First-principles data

Crystal, Symmetry, System, Functional, Remark, Result
reaction 1/2 [Al(N(CH3)2)3]2(g) + NiCp(NO)(g) → NiAl(s) + CpH(g) + 3 CH3NCH2(g) + 1/2 N2(g) + H2O(g), -, -, ωB97M(2) with measured sublimation enthalpies and rev-vdW-DF2's formation energy of the solid, the same calculation in ωB97M-V missed its lab check, 298 K reaction enthalpy 1.77 eV
bond-breaking step that turns adsorbed CHCOH into adsorbed CCOH plus hydrogen adatom on Al/Ru-terminated RuAl(110), -, -, harmonic transition-state theory on RPBE//rev-vdW-DF2, -, log10 of the forward rate constant in s⁻¹ at 200 °C 6.1; log10 of the forward rate constant in s⁻¹ at 300 °C 7.5; log10 of the forward rate constant in s⁻¹ at 400 °C 8.5; log10 of the backward rate constant in site⁻¹ s⁻¹ at 300 °C and unit coverages 7.0; log10 of the reactive sticking coefficient at 300 °C 0.0
substitutional beryllium on an tungsten site in a-WSi2, -, mean over sites, r²SCAN, not checked against measurements; a learned potential made the glass; some hops differ from the host atom's; only 2 sites gave a value; sites were chosen for an easy hop of the host's atom, "solute–vacancy binding energy for an adjacent W vacancy (positive = attraction) 0.08 eV; difference in vacancy-mediated diffusion activation energy from W self-diffusion, taken as barrier difference less vacancy binding energy -1.15 eV"
beta-gallium oxide, #12, "interstitial oxygen complexed with a germanium substitutional on gallium, charge 0, spin 1/2, on the Ga site with 4 O at a mean 1.84 Å, about C1 symmetry, nucleus: Ga with 4 O at 1.83 to 1.86 Å, 2.64 Å from the atom with the most spin", HSE06, this charge is never the stable one; the isotropic part lacks core polarization, isotropic hf interaction constant a of ⁶⁹Ga -36.8 MHz; ⁶⁹Ga anisotropic hyperfine parameter b (A∥ = a + 2b) -0.68 MHz
diamond cubic silicon, -, "interstitial chlorine atom complexed with bismuth on a lattice site, net spin 0 μB at charge +2 and 1 μB at charge +1", DD-r2SCAN, one charge is never the lowest (negative U); the pair isn't bound at some charges, generalised configuration coordinate offset ΔQ between the +2 and +1 charge states 2.32 amu^½ Å; maximum atomic displacement between charge states +2 and +1 0.32 Å
HCl attack on an In(NH2)2(NH3)-NHIn(NH2)2(NH3) cluster representing InN with In–N bond rupture in aqueous medium, -, "3 further explicit waters, etchant at 1 mol/L, its parts already together, a path on which the metal first binds the new group", r2SCAN-D4/SMD//B3LYP-D4, "this method missed its lab check; the metal has fewer neighbors than in many solids, so may react far more easily than its film; the metal may hold too few waters; ωB97M-V's barriers on metals are below measured ones; forms with a further bridge, which can be much lower, were left out", "free energy of activation ΔG_act (25 °C, max. rise from reactants or any prior minimum) 60.1 kJ mol⁻¹; log10 of the per-bond transition state theory rate in s⁻¹ at 25 °C with 1 M preformed etchant complex 2.3"
the aqueous reaction H2O2 + SiF2(OH)(NHSiH3) → SiH3(NH2) + SiF2(OH)(OOH), -, "undissociated molecules at 1 mol/L in pure water, no explicit solvent", PBE0-D3(BJ)/SMD//B3LYP-D4, checked against only a few measurements, Gibbs free energy change for the reaction at 25 °C 6.2 kJ mol⁻¹
a-In-Zn-O (In:Zn = 5:1) containing an O_i defect, -, "at a site where it rests at charge 0 as a peroxide ion, with O bonded to In at 2.31 Å, In at 2.36 Å, In at 2.42 Å, and O bonded to Zn at 2.06 Å, In at 2.20 Å, In at 2.39 Å", DD-PBE0, "a learned potential made the glass; not checked against measurements, and a related check on crystals missed; a single hole may be bound too weakly; one site in one model; a lower form of another sort isn't counted", transition level ε(0/-) measured down from the CBM 0.01 eV
ferroelectric orthorhombic (Pca2_1) Hf0.5Zr0.5O2(111) sandwiched between short-circuited Pt(111) electrodes, -, "6 cation planes thick, ordered alloy, fcc Pt strained to fit the film, abrupt single-domain model, polarization counted from cubic fluorite, polarized from bottom to top, with one O vacancy just under cation plane 2 from the bottom (by its place in the cubic fluorite), on a site that is fourfold in the bulk, one per 45 Å², neutral cell, planes counted from the interface that the polarization points away from", r2SCAN+rVV10, not checked against measurements; an electrode reconstructed, layer-averaged cation Bader charge (cation layer 1) 2.58 e; layer-averaged cation Bader charge (cation layer 2) 2.66 e; layer-averaged cation Bader charge (cation layer 3) 2.68 e; layer-averaged cation Bader charge (cation layer 4) 2.67 e; layer-averaged cation Bader charge (cation layer 5) 2.67 e; layer-averaged cation Bader charge (cation layer 6) 2.58 e
wurtzite gallium nitride, #186, "tin substitutional on gallium complexed with a cadmium substitutional on gallium, charge +1, spin 1/2, about Cs symmetry", PBEsol on HSE06 geometries, -, spin population summed over all Cd atoms 0.04 electrons; spin population summed over all Ga atoms 0.00 electrons; spin population summed over all N atoms 0.96 electrons; spin population summed over all Sn atoms 0.00 electrons
θ-alumina, -, "magnesium substitutional on aluminum, on the Al site with 6 O neighbours at a mean 1.93 Å, net spin 1 μB at charge 0 and 0 μB at charge -1", HSE06, such energies were too low in their lab check, vertical photoluminescence energy for electron capture at charge 0 4.64 eV; Franck-Condon photoionization energy for hole release from charge 0 1.94 eV
wurtzite aluminum nitride, #186, "manganese substitutional on aluminum, charge +2, spin 1, about C3v symmetry, nucleus: N with 1 Mn at 1.81 Å and 3 Al at 1.97 to 1.98 Å, 1.81 Å from the atom with the most spin", HSE06, -, smallest-magnitude principal value of the ¹⁴N hyperfine tensor -0.52 MHz; principal component of A(¹⁴N) with the second-largest magnitude -0.52 MHz; largest-magnitude principal component of the nitrogen-14 hyperfine interaction -8.54 MHz; core-polarization correction to the ¹⁴N Fermi-contact hyperfine coupling 1.52 MHz
isolated Nb adatom at the B-type step (triangular microfacet) on Pt(111), -, -, GGA-PBEsol, "the adatom is metastable, as it's lower once it enters or rearranges the surface", energy change on moving from the terrace to the foot of the step -1.268 eV
gas-phase protolysis TaH2(NH2)Cp2 + NH3 → TaH(NH2)2Cp2 + H2, -, -, r2SCAN-D4//ωB97X-D3(BJ), the same calculation in ωB97M-V missed its lab check on transition metals' reaction enthalpies, 298 K reaction enthalpy 7.5 kJ mol⁻¹
Sn–O bond-breaking reaction of HCl with the Sn(OH)3-OSn(OH)2CH3 cluster (Sn-oxo photoresist model) in water, -, "3 further explicit waters, etchant at 1 mol/L, its parts already together, a path on which the metal first binds the new group", ωB97M-V/SMD//B3LYP-D4, "this method missed its lab check; includes the metal's uptake of water; the metal may hold too few waters; forms with a further bridge, which can be much lower, were left out", electronic energy of the reactant complex relative to the isolated reactants -151.8 kJ mol⁻¹
gas-phase ligand exchange TaH3Cp2 + AlCl3 → TaH3CpCl + AlCpCl2, -, -, ωB97X-D3(BJ), -, entropy change at 298 K and 1 bar from the separated reactants to the singlet activated complex of step 1 of 2 -173.1 J/(mol K); zero-point vibrational energy (ZPVE) of the transition state relative to the separated reactants for singlet step 1 of 2 0.6 kJ mol⁻¹
C on O's site with added H near the interface of amorphous Al2O3 on amorphous InGa3Zn2O8, -, 1.8 Å into the amorphous InGa3Zn2O8 from interface 1, r²SCAN, one site in one model; shallow levels aren't counted; the passivant doesn't stay bonded at the defect; includes a wider rearrangement of the stack, q for E_VBM ≤ EF ≤ E_CBM in a-InGa3Zn2O8 7 e
reactant complex of the gas-phase ligand exchange Cu(P(CH3)3)Cp + AlCl3 → Cu(P(CH3)3)Cl + AlCpCl2, -, singlet, PW6B95-D3(BJ)//ωB97X-D3(BJ), not checked against measurements, "enthalpy minus the summed enthalpies of the isolated reactants, all at 298 K -109.3 kJ mol⁻¹"
amorphous oxide with a metal composition of In:Ga:Zn = 1:1:2, -, "O atom (neighbours Zn at 1.88 Å (which has 3 O), Zn at 1.99 Å (4 O), In at 2.25 Å (6 O), In at 2.53 Å (5 O); 2.4 Å from the defect) at an O vacancy (charge +2; the missing O was bonded to 1 Ga and 3 Zn; nearest metals Zn at 2.1 Å, Zn at 2.3 Å, Ga at 2.9 Å, Zn at 2.9 Å and Zn at 3.4 Å)", LAK ΔSCF on r2SCAN geometries, "not checked against measurements; a learned potential made the glass; without the cell's charged background, about 0.2 eV higher per unit of positive charge", XPS chemical shift ΔEb of the O 1s level relative to its mean in the defect-free film 0.55 eV
Al3Sc, Pm-3m, "Zr migration by the vacancy mechanism, starting from Zr on Al's site and a vacancy of Al, whose lowest pair has Zr moved to Sc's site, rich limits set by the pure elements or spontaneous vacancies, ignoring other compounds", optB86b-vdW on r2SCAN geometries, the same calculation in r2SCAN missed its lab check; an upper bound; diffusion in real samples may be far faster, Q with thermal equilibrium vacancies (Al-rich limit) 2.40 eV; Q with thermal equilibrium vacancies (Sc-rich limit) 1.76 eV
HfSiO4 (hafnium silicate), #141, "phosphorus substitutional on silicon complexed with a fluorine substitutional on oxygen, charge +1, spin 1/2, about Cs symmetry, nucleus: F with 2 Hf at 2.08 to 2.22 Å and 1 O at 2.38 Å, part of the defect, 2.62 Å from the atom with the most spin", PBEsol on HSE06 geometries, this charge is never the stable one, spin density integrated over the atom's Voronoi cell 0.001 electrons
alpha-quartz silica, #154, "gallium substitutional on silicon complexed with a gallium substitutional on silicon, charge -1, spin 1/2, about C1 symmetry, nucleus: Si with 4 O at 1.59 to 1.62 Å, 3.4 Å from the atom with the most spin", HSE06, the isotropic part lacks core polarization, ²⁹Si principal hyperfine coupling constant (smallest in magnitude) -0.15 MHz; median-magnitude eigenvalue of A(²⁹Si) 0.89 MHz; silicon-29 hyperfine interaction along the principal axis of strongest coupling 0.95 MHz
reaction Ir(C2H4)2(acac)(g) + 1.528 B2H6(g) → Ir(s) + 1/2 Hacac(g) + 11/6 CH3CHCH2(g) + CO(g) + 55/18 BH3(g), -, "Hacac: acetylacetone (enol), acac: acetylacetonate", rev-vdW-DF2, "this method missed its lab check, putting depositions too far uphill", "E_elec(products) − E_elec(reactants) 3.20 eV; free energy change of the reaction at 200 °C, 1 bar of each gas -0.25 eV; free energy change of the reaction at 300 °C, 1 bar of each gas -0.88 eV; free energy change of the reaction at 400 °C, 1 bar of each gas -1.51 eV"
Ti(0001) (clean surface), -, "surface Ti atom (bonded to H and 9 Ti, and to O of the adsorbate; 0.2 Å above the adsorbate-free surface's top heavy atom) beside reacted HCOOH (split into CHO2 (on Ti) and H (on Ti)), coverage 0.84 per nm²", RPBE ΔSCF on r2SCAN+rVV10 geometries, "its lab check passed, but had no case like this; other products may be lower", "Ti 2p3/2 core-level binding energy (CLBE, Fermi-level reference, aligned to one measured peak) 454.01 eV; Ti 2p3/2 chemical shift referenced to the substrate's own Ti 2p3/2 line 0.28 eV"
SiO2 on Si3N4, -, "N atom (bonded to 1 N at 1.49 Å, 2 Si at 1.81 to 1.88 Å and 1 Al at 1.97 Å; bonded to the added Al; 2.7 Å into the amorphous Si3N4 from the interface) at a Si dangling bond (backed by three N) with Al in place of the Si (charge +2; 1.4 Å into the amorphous Si3N4 from the interface) in a stack", HSE06, one small model of the interface; atoms move off their sites, ground-state intrinsic atomic orbital (IAO) charge on the nitrogen atom -0.69 e
Hf at a Σ = 5 (001) twist boundary in bcc Mo, -, "substituting for Mo 3.4 Å from the boundary plane, one solute atom per 0.99 nm²", r²SCAN, this method missed its lab check, "solute segregation energy, referenced to a substitutional site in bulk Mo (negative values favour segregation) 0.13 eV"
volume diffusion of molybdenum in copper, -, -, RPBE, the same calculation in r2SCAN missed its lab check, "activation enthalpy of diffusion, including any defect formation enthalpy 1.88 eV"
reaction 13 Al(CH3CH(CH2)CH3)3(g) + 2 IrF6(g) → Ir2Al9(s) + 4 AlF3(g) + 39 CH3C(CH2)CH3(g) + 39/2 H2(g), -, -, ωB97M-V with measured sublimation enthalpies and rev-vdW-DF2's formation energy of the solid, this method missed its lab check, 298 K reaction enthalpy -8.83 eV
the aqueous cleavage of the Ge-O bond of Ge(OH)3-OGe(OH)3 (a cluster model of GeO2) by HF2⁻, -, "4 further explicit waters, etchant at 1 mol/L, associative path", ωB97M-V/C-PCM//B3LYP-D4, "this method missed its lab check; in ωB97M-V/SMD it lies below a neighboring minimum, so is no barrier from that side", "relative Gibbs energy of TS2 (hydrogen transfer, 25 °C, separated reactants as zero) -5.9 kJ mol⁻¹"
"Fe_4 on TiN(111):O, with O in all sites of the next N layer", -, "lowest form found, unreacted with the surface", r2SCAN+rVV10, this method missed its lab check; an idealized termination, "average adatom–adatom binding energy per atom of the cluster, isolated-adatom reference (positive = attractive) 0.17 eV; E_form per atom (vs. bulk metal) 1.80 eV; energy released per atom on forming the adsorbed cluster from free gas-phase atoms (positive if exothermic) 3.08 eV; energy to split into supported clusters of 2 and 2 atoms 1.46 eV"
W2C (ditungsten carbide), #162, "one N atom captured by the W monovacancy, N next to 5 W and 2 C", r²SCAN, -, partial charge on nitrogen from Bader analysis -1.45 e; N Bader volume 9.5 Å³
Si/Ni(100) (single adatom), -, -, transition-state theory on r2SCAN+rVV10 with RPBE's prefactor, "this method missed its lab check on barriers; the prefactor is assumed, and may be tenfold off", rate per path of the adatom exchange mechanism with a surface-layer atom at 25 °C 0.0024 s⁻¹; rate per path of the adatom exchange mechanism with a surface-layer atom at 100 °C 3.1 s⁻¹; rate per path of the adatom exchange mechanism with a surface-layer atom at 250 °C 11000 s⁻¹; rate per path of the adatom exchange mechanism with a surface-layer atom at 400 °C 1e+06 s⁻¹